First-principles data

Task: estimate the GGA-PBEsol result for the band of the Si-Si stretch of SiH bonded to two Cl and Si (mixed with the symmetric Si-Cl stretch of Cl bonded to Si; motion of the slab's own bonds; one mode per cell) at the reacting site after the step SiH2Cl2(g) → SiHCl2* + H* (at the two atoms of one dimer (bare Si and bare Si)) on clean 2×1-reconstructed Si0.75Ge0.25(001) surface (cell area 2.4 nm²) (remark: the product may have lower forms).
Answer: mean bond distance of the stretching bonds 2.328 Å

Q: What does transition-state theory on r²SCAN+rVV10 give for a single Mo atom adsorbed at the B step edge (triangular microfacet) of Ir(111) (remark: this method missed its lab check on barriers; the adatom is metastable, as it's lower once it enters or rearranges the surface; the prefactor is assumed, and may be tenfold off)?
A: The push-out rate per path for descending the step at 25 °C is 2.5e+07 s⁻¹, the push-out rate per path for descending the step at 100 °C is 2.8e+08 s⁻¹ and the push-out rate per path for descending the step at 250 °C is 4.2e+09 s⁻¹.

Task: estimate the r²SCAN ΔSCF on r²SCAN+rVV10 geometries result for an Al atom (bonded to C and 2 Cl, and to O of the surface) of intact adsorbed AlMeCl2 on (101) surface of α-cristobalite SiO2 bearing 2.4 trimethylsiloxy and 2.4 OH groups per square nanometer (surface coverage 0.61 nm⁻²) (remark: not checked against measurements; one of several forms of this termination).
Answer: core-level Al 2p3/2 binding-energy shift (relative to Al bonded to C and 2 Cl in gaseous AlMeCl2) -2.13 eV, initial-state part of the Al 2p3/2 shift (relative to Al bonded to C and 2 Cl in gaseous AlMeCl2) -1.16 eV and final-state (screening) part of the Al 2p3/2 shift (relative to Al bonded to C and 2 Cl in gaseous AlMeCl2) -0.97 eV

Task: estimate the LAK on r²SCAN geometries result for a Ga atom (bonded to 4 O; 2.95 Å from the defect) at an O vacancy (charge +2; the missing O was bonded to 1 In and 2 Ga; nearest metals In at 1.9 Å, Ga at 2.5 Å, Ga at 2.6 Å, Ga at 3.0 Å and Ga at 3.3 Å) in In-Ga-Zn oxide (amorphous, 2:3:1 metal atomic ratio) (remark: such values missed their lab check; a learned potential made the glass).
Answer: ⁷¹Ga quadrupolar coupling constant C_Q 15.9 MHz

Task: estimate the harmonic transition-state theory on RPBE//rev-vdW-DF2 result for the reaction Ni(iPr-dad)* → Ni* + iPr-dad* on Ni/Si-terminated NiSi(111) (iPr-dad: 1,4-diisopropyl-1,4-diazabutadiene) (remark: the saddle has no imaginary mode on a rigid slab).
Answer: log10 k_fwd (s⁻¹) at 200 °C 1.4, log10 k_fwd (s⁻¹) at 300 °C 3.3 and log10 k_fwd (s⁻¹) at 400 °C 4.6

Q: What does ωB97M-V//ωB97X-D3(BJ) give for the product complex of the gas-phase ligand exchange Ni(CH2CHCH2)Cp + SiCl(CH3)3 → NiCpCl + Si(CH2CHCH2)(CH3)3 (singlet) (remark: not checked against measurements)?
A: The H − H(separated reactants) at 298 K is 8.4 kJ/mol.

Q: What does r²SCAN+rVV10 give for the band of the C-H stretch of CH3 bonded to C (the lower in wavenumber of 2 such; 2 modes per cell) at the reacting site after the step SiH3(NiPr2) → SiH3* + NiPr2* on pristine Ru(0001) (cell area 1.0 nm²) (remark: such values missed their lab check in r2SCAN+rVV10; the product may have lower forms)?
A: The intensity-weighted mean harmonic frequency is 2872 cm^-1, the anharmonic vibrational frequency in the Morse approximation is 2743 cm^-1 and the harmonic wavenumber with deuterium substituted for hydrogen is 2086 cm^-1.

Task: estimate the DFT-LDA result for Al-doped anatase TiO2 with 2 Al substituting for Ti and 1 oxygen vacancy per 8 formula units (lowest arrangement found, (001) film at -2% biaxial strain, space group P1, the ideal anatase cell's axes a ≤ b) (remark: the same calculation in r2SCAN+rVV10 missed its lab check; the anatase cell may be better seen as another phase, as it has trigonal-prismatic sites; the anatase cell is partly reconstructed; functionals give different forms of the anatase cell; r2SCAN+rVV10 missed a lab check of how strain shifts anatase's soft mode).
Answer: polar soft-mode frequency ωSM along a 328 cm^-1

Q: What does PBEsol ΔSCF on r²SCAN+rVV10 geometries give for a C atom (bonded to 3 H and C; one of 3 alike) of intact adsorbed NEt3 on bare Co(0001) (coverage 1.19 per nm²) (remark: its lab check passed, but had no case like this; the hole is probably overscreened in this small cell)?
A: The binding energy of the C 1s photoemission line (zero at the Fermi level, calibrated using one measured line) is 284.65 eV.

Task: estimate the HSE06 on r²SCAN geometries result for an O atom (bonded to 4 Ga; to 3 Ga without the defect; 3.50 Å from the defect) at an O vacancy holding one H (charge -1; as H on metal; the missing O was bonded to 3 Ga; nearest metals Ga at 1.6 Å, Ga at 1.7 Å, Ga at 2.2 Å, Zn at 3.3 Å and Ga at 3.5 Å) in amorphous Ga-Zn mixed oxide with a molar Ga-to-Zn ratio of 2:1 (remark: such values missed their lab check; a learned potential made the glass; metals trap two of the electrons).
Answer: ¹⁷O C_Q 3.19 MHz

Q: What does RPBE//rev-vdW-DF2 give for *Mo(NH2)(PF3)4 → *Mo(PF3)4 + *NH2 on β-Mo2N(001) (Mo/N-terminated) (remark: this method puts whole depositions too far uphill)?
A: The surface reaction energy ΔE, each adsorbate in its own cell is -0.53 eV.

Task: estimate the r²SCAN on HSE06 geometries result for a pair made of interstitial oxygen and a zirconium atom occupying a hafnium lattice site (O(i)–Zr(Hf)) in monoclinic hafnia (No. 14) (charge -1, spin 1/2, about C1 symmetry, nucleus: Hf with 8 O at 2.06 to 2.31 Å, 2.1 Å from the atom with the most spin) (remark: this charge is never the stable one; the isotropic part lacks core polarization).
Answer: A_iso(¹⁷⁷Hf) -25.2 MHz and axial part (A∥ − A_iso)/2 of the ¹⁷⁷Hf hyperfine tensor -0.59 MHz

Task: estimate the rev-vdW-DF2 result for a parallel bilayer of GaS sliding from AbbA BccB to AbbA CaaC stacking (under a vertical pressure of 8 GPa, sites lettered from the bottom, anions in capitals) (remark: not checked against measurements).
Answer: shear domain wall energy γDW from the Frenkel-Kontorova model 1.564 eV/nm, Frenkel-Kontorova tensile soliton energy 2.519 eV/nm and tensile domain-wall width w from the Frenkel-Kontorova (FK) model 2.96 nm

Q: What does ωB97X-D3(BJ) give for an intermediate of the gas-phase ligand exchange Rh(EtCp)(cod) + AlH3 → RhH(cod) + AlH2(EtCp) (singlet, with both the old and the new bonds; cod: 1,5-cyclooctadiene)?
A: The molar entropy at 298 K and 1 bar referenced to the isolated reactants is -147.9 J/(mol K), the rhodium–aluminum interatomic distance for the additional bond joining the reactants is 2.61 Å, the Mayer bond order of the extra rhodium–aluminum bond connecting the two reactant fragments is 0.41 and the sum of Hirshfeld charges on the atoms of the first reactant is 0.20 e.

Task: estimate the r²SCAN with a full core hole result for an O atom (neighbours Ga at 1.86 Å (which has 4 O), Ga at 1.88 Å (4 O), Zn at 2.02 Å (4 O); 3.78 Å from the defect) at an O vacancy (charge 0; the missing O was bonded to 1 Ga and 2 Zn; nearest metals Zn at 1.4 Å, Ga at 1.5 Å, Zn at 2.2 Å, Ga at 3.2 Å and Ga at 3.5 Å) in amorphous Ga-Zn oxide (Ga:Zn = 1:2) (1 eV broadening, energy scale calibrated to ZnO's measured peak) (remark: not checked against measurements; a learned potential made the glass).
Answer: maximum cross-section σ_max of the 1st of 2 O K-edge absorption peaks 1.25 Mb and absolute height of the 2nd of 2 peaks in the oxygen K-edge absorption spectrum 0.39 Mb

Task: estimate the ωB97M-V/SMD//B3LYP-D4 result for the first transition structure for solution-phase (water) oxidation of the Si–Ge linkage of SiH2(GeH3)–GeH3, a cluster model of SiGe, by H2O2 (2 further explicit waters, etchant at 1 mol/L, multistep oxidation; at this point: Si-O forms and 2 H transfers).
Answer: Wiberg bond index of the Si–Ge bond to the leaving group 0.75, central Si atomic charge (IAO) 0.57 e, partial charge on the leaving germanium from intrinsic atomic orbital analysis 0.01 e and Wiberg bond index of the forming Si–O bond 0.36

Task: estimate the RPBE//r²SCAN+rVV10 result for the reaction Zr* + 4 F* + 2 HI(g) → Zr vacancy + ZrF2I2(g) + 2 HF(g) at a top Zr atom (originally bonded to 6 F) on amorphous ZrF4 (1.39 nm² surface cell) (remark: r2SCAN+rVV10 missed its lab check on which materials etch; one site of one small amorphous model).
Answer: overall reaction energy, normalized per atom removed 2.05 eV

Task: estimate the optB86b-vdW on r²SCAN geometries result for nickel impurity atoms dissolved in niobium monocarbide (No. 225) (element-rich limits at μi = μi(pure element) or where a vacancy formation energy reaches zero, other compounds neglected) (remark: the same calculation in r2SCAN missed its lab check; this route is in doubt).
Answer: equilibrium activation energy Q for diffusion via Nb vacancies in the Nb-rich limit, measured from its lowest-energy site 8.36 eV, activation energy for C-vacancy-mediated diffusion at equilibrium under Nb-rich conditions, referenced to the most stable site 2.63 eV, activation energy for Nb-vacancy-mediated diffusion at equilibrium under C-rich conditions, referenced to the most stable site 7.99 eV and equilibrium activation energy Q for diffusion via C vacancies in the C-rich limit, measured from its lowest-energy site 2.76 eV

Task: estimate the ωB97X-D3(BJ) result for the reactant complex (RC) for the insertion reaction AlH(CH3)2 + GeH2 → AlH(GeH2CH3)(CH3) in the gas phase (multiplicity = 1).
Answer: molar entropy at 298 K and 1 bar referenced to the isolated reactants -164.3 J/(mol K), aluminum–hydrogen interatomic distance for the additional bond joining the reactants 1.78 Å, Mayer bond order of the extra aluminum–hydrogen bond connecting the two reactant fragments 0.40, hydrogen–germanium interatomic distance for the additional bond joining the reactants 1.72 Å, Mayer bond order of the extra hydrogen–germanium bond connecting the two reactant fragments 0.55 and sum of Hirshfeld charges on the atoms of the first reactant 0.05 e

Task: estimate the DD-PBE0 on HSE06 geometries result for a pair made of a tantalum atom occupying a zirconium lattice site and a chlorine atom occupying an oxygen lattice site (TaZr–ClO) in monoclinic zirconium dioxide (charge 0, spin 1, on the O site with 3 Zr at a mean 2.09 Å, about C1 symmetry, nucleus: O with 3 Zr at 2.14 to 2.29 Å and 1 Ta at 2.22 Å, 2.22 Å from the atom with the most spin).
Answer: isotropic ¹⁷O HFCC 0.94 MHz, electron–nuclear dipolar coupling constant T for ¹⁷O (A∥ = A_iso + 2T) 1.90 MHz, eQV_zz/h at the ¹⁷O nucleus -1.79 MHz and net unpaired spin inside the atomic Voronoi polyhedron 0.066 electrons

Task: estimate the PBEsol ΔSCF on r²SCAN+rVV10 geometries result for a surface Ti atom (bonded to 9 Ti, and to O of the adsorbate; level with the adsorbate-free surface's top heavy atom) beside reacted EtOH (split into C2H5O (on Ti) and H (on Ti)) on bare Ti(0001) (coverage 0.84 per nm²) (remark: its lab check passed, but had no case like this; other products may be lower).
Answer: binding energy of the Ti 2p3/2 photoemission line (zero at the Fermi level, calibrated using one measured line) 453.81 eV and ΔEB(Ti 2p3/2) relative to the substrate line 0.08 eV

Q: What does LAK on r²SCAN geometries give for the O atom (of those within 4 Å) whose 1s level changes most at an O vacancy holding one H (charge +1) in amorphous In-Ga-Zn oxide (In:Ga:Zn = 4:1:1) (remark: such values missed their lab check; a learned potential made the glass; some sites include a lasting rearrangement of the glass)?
A: The mean absolute ¹⁷O NQCC (C_Q) of 21 oxygen sites is 3.25 MHz, the minimum absolute nuclear quadrupole coupling constant C_Q of oxygen-17 among 21 sites is 0.72 MHz, the 21-site maximum of the magnitude of C_Q = eQV_zz/h for O-17 is 5.55 MHz, the site-to-site variation in the absolute ¹⁷O quadrupole coupling constant C_Q (1σ, 21 sites) is 1.38 MHz, the average absolute ¹⁷O quadrupole coupling constant C_Q for the 4 sites where O is bonded to 2 In and 1 Ga is 4.57 MHz and the size of the quadrupole coupling C_Q of ¹⁷O, mean over the 3 sites where it's bonded to 3 In is 3.86 MHz.

Task: estimate the transition-state theory on r²SCAN+rVV10 result for one N atom on a free-standing trigonal-prismatic (1H) MoS2 monolayer with one upper-plane S atom exchanged for O (remark: not checked against measurements; the atom probably desorbs more easily than it passes; rough, by a factor of ten or more; no tunnelling).
Answer: log10(k / s⁻¹) for passage through the sheet from the landing site on approach from above, 25 °C -14.7, log10 of the prefactor for crossing the barrier through the sheet in s⁻¹ (from where it lands from above, 25 °C) 12.0, log10(k / s⁻¹) for passage through the sheet from the landing site on approach from above, 400 °C 0.3 and log10 of the prefactor for crossing the barrier through the sheet in s⁻¹ (from where it lands from above, 400 °C) 12.1

Q: What does RPBE//rev-vdW-DF2 give for the reaction SiI3OCH(CH3)2* → CH3CH(CH3)O* + SiI3* on Si/Ti-terminated Ti5Si3(0001) (remark: the program warned about an electronic state; an adsorbate has partly split; it probably has a faster way to split; further bonds break past the saddle)?
A: The activation energy (Ea) relative to the adsorbed reactant state is 0.51 eV.

Q: What does PBE0-D3(BJ)//ωB97X-D3(BJ) give for the homogeneous gas-phase protolytic reaction between RuClF(CO)3 and HF producing RuF2(CO)3 and HCl (remark: the same calculation in ωB97M-V missed its lab check on transition metals' reaction enthalpies)?
A: The ΔrH(298 K) is 57.3 kJ/mol.

Q: What does HSE06-D3(BJ)//r²SCAN+rVV10 give for the etch step (*N)2TiF2 + HF(g) + H2O(g) → (*N)TiF3 + *NH + H2O(g) (HF breaking the Ti-N back bond, with H2O as the proton's relay; once the site has reacted with 1 HF; Ti in place of the reacting Si atom; the site also has a dative bond to *NH2) on beta-Si3N4 (0001) surface bearing 6.0 NH2 and 6.0 NH per nm² (1.50 nm² surface cell) (remark: not checked against measurements; other bonds change too)?
A: The ΔE_rxn (separated reactants → separated products, most favourable site found) is -1.45 eV.

Q: What does LAK on r²SCAN geometries give for an In atom (neighbours O at 2.08, 2.09, 2.22 and 2.27 Å; nearest metal Zn at 2.97 Å; 1.92 Å from the defect) with the most spin in its sphere at an O vacancy with one H 3.9 Å away (charge 0; as H on metal; the missing O was bonded to 1 In and 3 Zn; the metals nearest to the vacant site are In at 1.9 Å, Zn at 1.9 Å, In at 2.4 Å, In at 2.6 Å and Zn at 3.2 Å) in amorphous In-Zn oxide (In:Zn = 1:2) (remark: a learned potential made the glass; it may ionize in a larger cell; this form is never the stable one in HSE06)?
A: The spin-up minus spin-down s-electron count in the atomic PAW sphere is 0.060 electrons, the p-projected spin density integrated over the atomic PAW sphere is 0.047 electrons and the d-orbital spin population in the atom's PAW sphere is 0.005 electrons.

Q: What does r²SCAN+rVV10//rev-vdW-DF2 give for the reaction Ta(N(CH3)2)5(g) + 2 SiH3N(CH3)2(g) → TaSi2(s) + 7 CH3NCH2(g) + 13/2 H2(g) (remark: this method missed its lab check, putting depositions too far uphill)?
A: The ΔEel for the reaction is 9.28 eV, the Gibbs free energy of reaction at 200 °C and 1 bar partial pressure of each gas is 0.90 eV, the Gibbs free energy of reaction at 300 °C and 1 bar partial pressure of each gas is -0.56 eV and the Gibbs free energy of reaction at 400 °C and 1 bar partial pressure of each gas is -2.04 eV.

Q: What does PBEsol + non-self-consistent spin-orbit coupling on rescaled r²SCAN geometries give for a free-standing 1.08 nm thick (0001) film of Os (P63/mmc) (5 atomic layers, with 7.7 H atoms/nm² adsorbed in an ordered layer on the top face, 300 K, current along [1-100]) (remark: not checked against measurements)?
A: The ballistic Landauer conductance per unit width at μ − EF = -0.2 eV is 17.1 G₀/nm, the ballistic Landauer conductance per unit width at μ − EF = -0.1 eV is 17.4 G₀/nm, the ballistic Landauer conductance per unit width at μ − EF = +0.1 eV is 18.3 G₀/nm and the ballistic Landauer conductance per unit width at μ − EF = +0.2 eV is 18.4 G₀/nm.

Task: estimate the harmonic transition-state theory on RPBE//rev-vdW-DF2 result for the reaction Rh(EtCp)(CO)2* → Rh(cyclo[C(CHCH3)CHCHCHCH])(CO)2* + H* on Rh(111) precovered with 10.2 O per nm² (surface cell area 1.57 nm²) (remark: the barrier may be far too high, as the path may not begin at the reactant's lowest pose; may be too fast, as any rise to the separated fragments isn't counted; the reactant is unbound in this method, so this means little).
Answer: log10 k_fwd (s⁻¹) at 200 °C -4.2, log10 k_fwd (s⁻¹) at 300 °C -1.1 and log10 k_fwd (s⁻¹) at 400 °C 1.1

Q: What does PBEsol on r²SCAN geometries give for one impact of a neutral 25 eV Ne atom on bare W(110) (incident along the normal, on a line that passes 0.87 Å from W at the top and 0.84 Å from W 2.1 Å below the top, slab at 0 K, at the moment of the greatest force on the projectile) (remark: not checked against measurements; one trajectory, not a mean)?
A: The P.E. w.r.t. the resting slab and a non-interacting projectile is 16.89 eV.

Task: estimate the r2SCAN meta-GGA result for an extra Rh atom in amorphous As2Se3 (charge +1, mean over cells) (remark: a learned potential made the glass).
Answer: QTAIM charge of Rh at the transition state of migration 0.15 e, total magnetization at the diffusion saddle point 0.0 Bohr magnetons, minimum Rh–neighbour separation at the saddle point of the migration path 2.38 Å and distortion energy of the amorphous matrix at the saddle point for migration 1.46 eV